Formula  Symmetry  Theory  Result  experiment
beta-hexaboron monoxide  -  r2SCAN  b-axis hole effective mass 0.38 m_e; hole effective mass along the a axis 0.78 m_e; hole mass parallel to the c-axis 0.86 m_e  -
Ti4CuZn5  P4/mmm  r2SCAN  volume per atom 15 Å³/atom  -
Ba2Pd6GaSi  C2/m, monoclinic  r2SCAN  Pd–Si nearest-neighbor distance 2.39 angstrom; Pd–Ga nearest-neighbor distance 2.54 angstrom; Ba–Pd nearest-neighbor distance 3.19 angstrom  -
Ca2PdAg  P4/mmm, tetragonal  r2SCAN  plasma frequency ωp 5.42 eV; root-mean-square Fermi velocity 7.87 ×10⁵ m/s; bulk resistivity × electron mean free path 14.9 ×10⁻¹⁶ Ω m²; lowest free-carrier plasma energy 5.37 eV; largest principal value of ωp 5.52 eV; figure of merit ρλ along the optimal transport axis 14.7 ×10⁻¹⁶ Ω m²  -
LaAg5Cl8  I-4, tetragonal  r2SCAN  mean Bader basin volume V_Bader of Ag 19.9 Å^3; mean Bader basin volume V_Bader of La 19.9 Å^3; mean Bader basin volume V_Bader of Cl 25.0 Å^3  -
Ca4In3Ga  P4/mmm, tetragonal  r2SCAN  absorption cross section per unit volume of a small sphere in water from 400 to 700 nm 24 μm²/μm³; absorption cross section per unit volume of a small sphere in water from 700 to 1350 nm 5.8 μm²/μm³  -
BaRh2B2  I4/mmm, tetragonal  r2SCAN  imaginary dielectric function ε2 (interband only) at 0.5 eV 28; imaginary dielectric function ε2 (interband only) at 0.75 eV 14; imaginary dielectric function ε2 (interband only) at 1 eV 12; imaginary dielectric function ε2 (interband only) at 1.25 eV 11; imaginary dielectric function ε2 (interband only) at 1.5 eV 10; imaginary dielectric function ε2 (interband only) at 2 eV 10  -
AgGeBO4  I-4, tetragonal  r2SCAN  distance to the convex hull 47 meV per atom; cohesive energy 5.17 eV atom⁻¹; density 5.08 g/cm³  -
C12H10O4PbS2  C2/c, monoclinic  r2SCAN+rVV10  VB1–VB2 splitting 0.00 eV  -
Cd2InPaO6  R3, rhombohedral  r2SCAN  mean Bader basin volume V_Bader of Cd 15.2 Å^3; mean Bader basin volume V_Bader of In 11.7 Å^3; mean Bader basin volume V_Bader of Pa 15.6 Å^3; mean Bader basin volume V_Bader of O 13.6 Å^3  -
Y2MgMnO6  C2/m, monoclinic  r2SCAN+U  zz component of the Y electric-field-gradient tensor in its principal axis system -8.78 ×10²¹ V/m²; Y-site field-gradient asymmetry parameter 0.59; zz component of the Mg electric-field-gradient tensor in its principal axis system 0.83 ×10²¹ V/m²; Mg-site field-gradient asymmetry parameter 0.76; Mg quadrupolar coupling constant CQ (absolute value) 3.98 MHz; highest Mg NQR frequency 1.09 MHz  -
AuAsTe  Cm  r2SCAN+rVV10  44 component of the elastic stiffness tensor in Voigt notation 3.0 GPa; 55 component of the elastic stiffness tensor in Voigt notation 11.4 GPa; 66 component of the elastic stiffness tensor in Voigt notation 7.3 GPa; 15 component of the elastic stiffness tensor in Voigt notation -5.0 GPa; 25 component of the elastic stiffness tensor in Voigt notation -4.1 GPa; 35 component of the elastic stiffness tensor in Voigt notation -2.0 GPa  -
PdZn5  Cmmm, orthorhombic  r2SCAN  real permittivity ε′ at 633 nm -16; absorptive part ε2 of the complex permittivity for 633 nm light 19  -
Zr4PtGa  I422, tetragonal  r2SCAN  volume per atom 20 Å³/atom  -
neptunium trihydride (NpH3)  Cmc21, orthorhombic  r2SCAN  shear modulus 50.3 GPa; elastic modulus 119 GPa; Poisson ratio (ν) 0.19; density 9.67 g/cm³; B 63.3 GPa; universal anisotropy index A^U 0.82  NpH3 (trigonal, P-3c1): density = 9.64 g/cm³
C10H20N2O8  Pc, monoclinic  r2SCAN+rVV10  volume per atom 8 Å³/atom  -
KHoP4O12  C2/c, monoclinic  r2SCAN  bulk/shear modulus ratio 1.18; compressional wave velocity 4.78 km/s; shear wave velocity 3.01 km/s; mean acoustic wave velocity 3.32 km/s; Debye characteristic temperature 421 K; minimum phonon thermal conductivity 1.1 W m⁻¹ K⁻¹  -
FeCoNiPt  Pmmm  r2SCAN  real permittivity ε′ at 633 nm -5.7; absorptive part ε2 of the complex permittivity for 633 nm light 33  -
SrAu4ZnAl2  R-3m, rhombohedral  r2SCAN  Au–Al nearest-neighbor distance 2.62 angstrom; Au–Zn nearest-neighbor distance 2.67 angstrom; Sr–Au nearest-neighbor distance 3.27 angstrom  -
Ba2SrCo2O6  R-3m, rhombohedral  r2SCAN+U  mean Bader basin volume V_Bader of Ba 25.9 Å^3; mean Bader basin volume V_Bader of Sr 17.3 Å^3; mean Bader basin volume V_Bader of Co 13.6 Å^3; mean Bader basin volume V_Bader of O 16.9 Å^3  -
C20H14N2O  P-1  r2SCAN+rVV10  formation enthalpy 0.0 eV atom⁻¹  -
MnSb2O6Te  C2/c, monoclinic  r2SCAN+U  mean Bader basin volume V_Bader of Mn 11.1 Å^3; mean Bader basin volume V_Bader of Sb 19.1 Å^3; mean Bader basin volume V_Bader of O 13.7 Å^3; mean Bader basin volume V_Bader of Te 17.9 Å^3  -
Sr2Eu2P2O  I4/mmm  r2SCAN+rVV10  real permittivity ε′ at 633 nm 7.0; absorptive part ε2 of the complex permittivity for 633 nm light 2.7  -
ScZrRuIn  P4mm, tetragonal  r2SCAN  formation enthalpy -0.6 eV atom⁻¹  -
Cs3LaY2Se6  C2/m  r2SCAN+rVV10  hole effective mass along the a axis 0.68 m_e; b-axis hole effective mass 0.69 m_e; out-of-plane hole effective mass (⊥ ab) 4.1 m_e  -
Li6NpO6  R-3m, rhombohedral  r2SCAN  magnetic moment 0.0 μ_B/atom  -
Ba2SrGeO  P4/mmm  r2SCAN+rVV10  intensity reflection coefficient at 450 nm 37 %; intensity reflection coefficient at 550 nm 37 %; intensity reflection coefficient at 633 nm 37 %; intensity reflection coefficient at 650 nm 38 %  -
C15H18N2O  P-1, triclinic  r2SCAN+rVV10  electron band mass 3.90 m_e  -
C13H11F6N4P  P21/m, monoclinic  HSE06  computed band gap Eg 4.3 eV  -
Nb4ZnC2S  P-6m2, hexagonal  r2SCAN  11 component of the elastic stiffness tensor in Voigt notation 329 GPa; 12 component of the elastic stiffness tensor in Voigt notation 85.4 GPa; 13 component of the elastic stiffness tensor in Voigt notation 133 GPa; 33 component of the elastic stiffness tensor in Voigt notation 243 GPa; 44 component of the elastic stiffness tensor in Voigt notation 117 GPa  -
HfTa6Mo2  C2/m  r2SCAN  imaginary dielectric function ε2 (interband only) at 0.5 eV 104; imaginary dielectric function ε2 (interband only) at 0.75 eV 58; imaginary dielectric function ε2 (interband only) at 1 eV 35; imaginary dielectric function ε2 (interband only) at 1.25 eV 28; imaginary dielectric function ε2 (interband only) at 1.5 eV 23; imaginary dielectric function ε2 (interband only) at 2 eV 17  -
ZrTcSb  I4/mmm, tetragonal  r2SCAN  Bader partial charge averaged over Zr sites 1.48 e; Bader partial charge averaged over Tc sites -0.62 e; Bader partial charge averaged over Sb sites -0.86 e  -